Q: What does transition-state theory on PBE0-D3(BJ) give for the gas-phase reaction HfH4 + NH3 → HfH3(NH2) + H2 (remark: not checked against measurements; the reactants first form a complex; the barrier from the reactants' complex may be much higher; at the collision or kT/h limit)?
A: The log10 of the effective first-order rate constant in s⁻¹ for 100 Pa of coreactant at 200 °C is 7.0.

Q: What does PBEsol ΔSCF on r2SCAN+rVV10 geometries give for an O atom (in HO2; bonded to H and O, and to Ti of the surface) of reacted O2 (turned into HO2 (with H from the slab, on Ti)) on O-terminated TiN(111) (1 ML of O on the sites of the next N layer, with H on one third of the O atoms) (θ = 1.08 nm⁻²) (remark: its lab check passed, but had no case like this; an idealized termination; other products may be lower)?
A: The O 1s BE (vs. EF, one-point calibration to experiment) is 533.26 eV.

Q: What does ωB97X-D3(BJ) give for gaseous CoO⁻ (quintet, anion of: cobalt monoxide) (remark: a ground state's spin is unsure)?
A: The net atomic charge of cobalt in the Hirshfeld scheme is -0.42 e, the net atomic charge of oxygen in the Hirshfeld scheme is -0.58 e, the Hirshfeld atomic spin population of cobalt is 3.35 and the Hirshfeld atomic spin population of oxygen is 0.65.

Task: estimate the r2SCAN on r2SCAN+rVV10 geometries result for a surface N atom (bonded to H and 2 Si; 0.3 Å below the adsorbate-free surface's top heavy atom) beside reacted PH3 (split into PH2 (on Si) and H (on N)) on beta-Si₃N₄ (0001) (clean surface) (θ = 0.67 nm⁻²) (remark: the surface is metastable, as it has a lower form; other products may be lower).
Answer: ground-state Bader charge of N -1.97 e and Bader atomic charge q(N) in the core-hole final state, hole charge counted -1.60 e

Task: estimate the harmonic transition-state theory on r2SCAN+rVV10//rev-vdW-DF2 result for the reaction CH3NC(CH3)NCH2* + O* → CH3NC(CH3)NCH* + OH* on Ru(10-15) (remark: the same calculation in rev-vdW-DF2 missed its lab check on barriers).
Answer: log10 of the forward rate coefficient in s⁻¹ per surface site at 200 °C, for unit coverages of the reactants -4.9, log10 of the forward rate coefficient in s⁻¹ per surface site at 300 °C, for unit coverages of the reactants -1.8, log10 of the forward rate coefficient in s⁻¹ per surface site at 400 °C, for unit coverages of the reactants 0.4 and log10 of the site-normalized backward rate constant in s⁻¹ at unit coverages, 300 °C 1.1

Q: What does HSE06 band edges on the r2SCAN+rVV10 line-up give for a shorted thin-film capacitor of wurtzite-structured GaN(0001) with C-terminated TiC(111) as top and bottom electrodes (thickness 8 cation planes, NaCl-type TiC strained to the film, monodomain) (remark: this method missed its lab check; an interface reacted; a band edge is near the Fermi level in r2SCAN+rVV10, so carriers may spill into the film; in GaN, electron barriers came out too high and hole barriers too low)?
A: The conduction-band offset from the electrode Fermi level (P away from the interface) is 0.66 eV, the EC − EF at the interface that the polarisation points towards is 2.31 eV, the hole Schottky barrier height with polarization pointing away from the interface is 2.56 eV and the Schottky barrier for holes ΦBp (P toward the contact) is 0.90 eV.

Q: What does PBEsol + Landauer transport give for P occupying Ti sites at the (113) twin plane in C54 TiSi₂ (solute coverage 1.4 nm⁻², axes a < b < c) (remark: the same calculation in r2SCAN missed its lab check on pure metals' clean boundaries; may not be converged)?
A: The segregation-induced change in GB specific resistance is 0.52 fΩ m², the RA is 2.17 fΩ m², the ⟨R⟩, average electron reflection probability is 56.6 % and the Landauer conductance per unit cross-sectional area is 0.2605 ×10¹⁵ S/m².

Task: estimate the HSE06 on r2SCAN geometries result for an O atom (bonded to 4 Zn; 3.02 Å from the defect) at an O vacancy (charge 0; the missing O was bonded to 1 In and 4 Zn; nearest metals Zn at 1.7 Å, Zn at 1.7 Å, In at 2.3 Å, Zn at 2.3 Å and Zn at 2.4 Å) in amorphous In-Zn-O with In:Zn = 1:5 (remark: such values missed their lab check; a learned potential made the glass; it may ionize in a larger cell).
Answer: ¹⁷O quadrupole coupling constant (C_Q) 3.25 MHz

Q: What does r2SCAN+rVV10//rev-vdW-DF2 give for the reaction O2* → 2 O* on Si-terminated hexagonal MoSi2(10-11) (remark: the same calculation in rev-vdW-DF2 missed its lab check; it probably has a faster way to split)?
A: The activation energy from the adsorbed reactant is 0.05 eV and the saddle-point energy with respect to the gaseous reactant is -2.82 eV.

Task: estimate the rev-vdW-DF2 result for the band of the bend of SiH bonded to three C (2 modes per cell) at the reacting site before the step H* + H* → H2(g) (at an atom of a step's edge and the lower terrace's nearest (C-H and Si-H); with very narrow terraces) on H-covered 4H-SiC(0001) with bilayer steps (2.6 nm² cell) (remark: not checked against measurements; less sure, as it couples to atoms that were held).
Answer: out-of-plane IR intensity per cell 0.1 km/mol

Task: estimate the r2SCAN-D4//ωB97X-D3(BJ) result for the dissociation of an isolated GeClI molecule into GeCl and I⁻ upon capture of a free electron (remark: not checked against measurements).
Answer: thermodynamic threshold energy at 0 K -0.17 eV

Q: What does r2SCAN+rVV10 give for wurtzite-type AlN with zinc substituted on 8.33% and zirconium on 8.33% of the cation sites ((0001) growth plane, +2% biaxial strain, one quasi-random Al₄₀Zn₄Zr₄N₄₈ simulation cell, free of domain walls) (remark: this method missed its lab check)?
A: The substrate-clamped piezoelectric constant d33,f in the out-of-plane direction is 8.31 pm/V.

Task: estimate the DD-RSH-CAM result for a Bi_Ta center in B-tantala (C2/c).
Answer: lowest stable net charge -2 e

Q: What does r2SCAN ΔSCF on r2SCAN+rVV10 geometries give for a C atom (bonded to 3 H and Al; one of 2 alike) of intact adsorbed AlMe2Cl on amorphous SiO₂ surface at a coverage of 4.1 Si-CH₃ groups per nm² (θ = 0.69 nm⁻²) (remark: not checked against measurements; one small patch, and a learned potential made the glass)?
A: The C 1s core-level shift with respect to C bound to 3 H and Al in gaseous dimethylaluminum chloride is -2.08 eV, the initial-state part of the C 1s shift (relative to C bonded to 3 H and Al in gaseous AlMe2Cl) is -1.34 eV and the final-state (screening) part of the C 1s shift (relative to C bonded to 3 H and Al in gaseous AlMe2Cl) is -0.74 eV.

Q: What does PBEsol give for a 5-atom Pt cluster on bare TaC(100) (lowest form found, unreacted with the surface) (remark: the same calculation in r2SCAN+rVV10 missed its lab check; a larger cell may hold a lower, longer shape; the program warned about an electronic state)?
A: The Eb = (E_slab + n E_atom − E_cluster/slab)/n is 6.00 eV.

Task: estimate the RPBE//r2SCAN+rVV10 result for an inhibitor layer of phenylphosphonic acid (bound by PhPO3H2 → PC6H6O3* + ½ H2) on bare Mo(110) slab (simulation cell cross-section 1.54 nm²) (remark: r2SCAN+rVV10 missed its lab check on layers' densities and losses).
Answer: differential adsorption reaction energy per molecule, 0 → 0.7 molecules/nm² (negative = exothermic) -2.52 eV, differential adsorption reaction energy per molecule, 0.7 → 1.3 molecules/nm² (negative = exothermic) -2.26 eV, differential adsorption reaction energy per molecule, 1.3 → 2 molecules/nm² (negative = exothermic) -2.45 eV and differential adsorption reaction energy per molecule, 2 → 2.6 molecules/nm² (negative = exothermic) 1.08 eV

Task: estimate the ωB97M-V//ωB97X-D3(BJ) result for the dissociation of COF₂⁻ into CF₂ and O⁻ in the gas phase (remark: not checked against measurements).
Answer: 0 K dissociation energy 5.28 eV

Q: What does ωB97M-V//r2SCAN+rVV10 give for the reaction Zn(C2H5)2(g) → ZnC2H5* + C2H5* (dissociative adsorption; ZnC2H5 goes to the P atom and C2H5 to the In atom) at two bonded surface atoms (bare In and bare P) on bare InP(111)A-(2×2) (periodic surface cell, 1.80 nm²) (remark: not checked against measurements)?
A: The E_ads before reaction (negative = bound) is -0.77 eV and the ΔE_rxn from the separated reactants to the product is -2.04 eV.

Task: estimate the r2SCAN with semicore states result for an O atom (bonded to 1 In, 1 Ga and 1 Zn at 1.87 to 2.07 Å) in non-crystalline In–Ga–Zn oxide with [In]:[Ga]:[Zn] = 1:3:2 (defect-free, melt-quenched sample 2) (remark: such values missed their lab check; a learned potential made the glass).
Answer: ¹⁷O quadrupole coupling constant (C_Q) 2.82 MHz

Q: What does ωB97X-D3(BJ) give for gaseous WOCl2 (name: dichlorooxotungsten) (remark: a ground state's spin is unsure)?
A: The vibrational wavenumber in the harmonic approximation (mode 1 out of 6, lowest first) is 102 cm-1, the vibrational wavenumber in the harmonic approximation (mode 2 out of 6, lowest first) is 106 cm-1, the vibrational wavenumber in the harmonic approximation (mode 3 out of 6, lowest first) is 190 cm-1, the vibrational wavenumber in the harmonic approximation (mode 4 out of 6, lowest first) is 403 cm-1, the vibrational wavenumber in the harmonic approximation (mode 5 out of 6, lowest first) is 420 cm-1 and the vibrational wavenumber in the harmonic approximation (mode 6 out of 6, lowest first) is 1085 cm-1.

Q: What does B2GP-PLYP-D3(BJ)//ωB97X-D3(BJ) give for the gas-phase dissociative ionization e⁻ + Mo(EtCp)(CO) → Mo(CO)⁺ + EtCp + 2 e⁻ (remark: not checked against measurements; spin-contaminated)?
A: The thermodynamic threshold energy at 0 K is 10.83 eV.

Q: What does transition-state theory on r2SCAN+rVV10 give for the reaction Ti-O + H2O → Ti-OH + H-O of one molecule with one Ti-O bond in amorphous SrTiO3 (at one 1.87 Å bond picked as typical, with the attacked Ti bonded to 4 O, and the leaving O to 2 Ti and 2 Sr at angles of 89°, 91° and 136° to the bond) (remark: not checked against measurements; a learned potential made the glass; other bonds change too; the search is unsure in glasses with a metal; includes the molecule's move from another atom, where it may react more easily; rough, as the saddle's unstable mode wasn't resolved; leaves out any barrier to the bond's final parting; a higher saddle may lie on the way; no tunnelling or back reaction)?
A: The base-10 logarithm of the unimolecular rate constant in s⁻¹ for reaction of the pre-reactive complex at 400 °C is 10.4 and the base-10 logarithm of the unimolecular rate constant in s⁻¹ for reaction of the pre-reactive complex at 900 °C is 11.5.

Task: estimate the r2SCAN result for CoSi₂ (cobalt disilicide) (Fm-3m) (cubic fluorite phase, [221] tensile loading, zero lateral and shear stresses).
Answer: smallest Christoffel matrix eigenvalue ρv² over all directions at 7.5% tensile strain 23.9 GPa

Q: What does CCSD(T)//PBE0-D3(BJ) give for the gas-phase reaction SnH3(OtBu) → SnH2(OtBu) + H?
A: The reaction enthalpy for bond cleavage at 298 K is 312.7 kJ mol⁻¹.